DFT-PBEsol gives manganese diffusing along a symmetric Σ3 (112)[1-10] tilt boundary in FCC copper (remark: the same calculation in r2SCAN missed its lab check) an energy change on segregation from the lowest-energy site in bulk Cu (negative if energetically favourable) of -0.09 eV.